{"compound": "In3Al3P5As", "space_group": "P1, no. 1", "system": "neutral As_In defect (site 1 of 3), 24-atom cell, μi = μi(pure element)", "method": "LDA", "remark": "doubtful: it includes the strain energy of another functional's geometry", "defect formation energy [eV]": 1.87}
{"compound": "Sc2MoAl3", "space_group": "R-3m, no. 166", "system": "neutral V_Sc defect, 24-atom cell, μi = μi(pure element)", "method": "r2SCAN", "defect formation energy [eV]": 3.26}
{"compound": "W8Mo", "space_group": "I4/mmm", "system": "neutral Mo-on-W antisite (next to 2 Mo and 6 W), 27-atom cell, W-rich", "method": "rev-vdW-DF2", "remark": "doubtful: it includes the strain energy of another functional's geometry", "defect formation energy [eV]": 0.01}
{"compound": "InGa5P6", "space_group": "Pm, no. 6", "system": "neutral V_Ga defect (site 2 of 5), 24-atom cell, μi = μi(pure element)", "method": "SevenNet-0+D3(BJ) (machine-learned potential)", "defect formation energy [eV]": 3.06}
{"compound": "Ba4As2ClI", "space_group": "P2/m, no. 10", "system": "neutral V_Cl defect, 32-atom cell, μi = μi(pure element)", "method": "PBEsol", "defect formation energy [eV]": 4.29}
{"compound": "Ta3Nb8", "space_group": "C2/m, no. 12", "system": "neutral Ta_Nb defect (next to 3 Nb and 5 Ta), 33-site supercell, μ_Ta at the Ta-rich limit", "method": "r2SCAN", "defect formation energy [eV]": 0.01}
{"compound": "Si8CGe7", "space_group": "Pmm2, no. 25", "system": "neutral V_Si defect (site 2 of 6), 32-atom cell, μi = μi(pure element)", "method": "optPBE-vdW", "remark": "doubtful: it includes the strain energy of another functional's geometry", "defect formation energy [eV]": 1.72}
{"compound": "Ca4MgAg3", "space_group": "P4/mmm, no. 123", "system": "neutral O_i defect, 32-atom cell, μi = μi(pure element)", "method": "r2SCAN+D3(BJ)-ATM", "defect formation energy [eV]": -5.18}
{"compound": "CaAgCu4", "space_group": "F-43m, no. 216", "system": "neutral Cu_Ag defect, 24-atom cell, μi = μi(pure element)", "method": "HSE06", "remark": "doubtful: it includes the strain energy of another functional's geometry", "defect formation energy [eV]": 0.34}
{"compound": "Sr2Cu2SSeF2", "space_group": "P4mm, no. 99", "system": "neutral V_F defect, 32-atom cell, μi = μi(pure element)", "method": "r2SCAN", "defect formation energy [eV]": 6.81}
{"compound": "perovskite LaZrNO2", "system": "neutral V_O defect, 40-atom cell, μi = μi(pure element)", "method": "r2SCAN+D3(BJ)", "defect formation energy [eV]": 6.86}
{"compound": "BaSrMgPd", "space_group": "R3m, no. 160", "system": "neutral Pd_Sr defect, 28-atom cell, μi = μi(pure element)", "method": "r2SCAN", "defect formation energy [eV]": 0.61}
{"compound": "K3InCl6", "space_group": "R-3, no. 148", "system": "neutral V_K defect (site 2 of 2), 30-atom cell, μi = μi(pure element)", "method": "r2SCAN", "defect formation energy [eV]": 5.91}
{"compound": "WMoRh2Co4", "space_group": "Amm2, no. 38", "system": "neutral Co_W defect, 32-atom cell, μi = μi(pure element)", "method": "SevenNet-l3i5 (machine-learned potential)", "defect formation energy [eV]": 0.68}
{"compound": "In7As2Sb5", "space_group": "P1", "system": "neutral Sb interstitial, 42-atom cell, from the pure elements", "method": "r2SCAN+D4", "remark": "doubtful: it includes the strain energy of another functional's geometry", "defect formation energy [eV]": 2.46}
{"compound": "Sb3AsTe3", "space_group": "C2/m, no. 12", "system": "neutral Li_i defect, 42-atom cell, μi = μi(pure element)", "method": "r2SCAN+D3(BJ)", "defect formation energy [eV]": -0.79}